First-principles data

[r2SCAN+rVV10] Cs4PbCd3Cl12 (space group #229): computed bandgap = 3.10 eV
[HSE06] Rb2CdU3S8 (space group #160): computed bandgap = 2.16 eV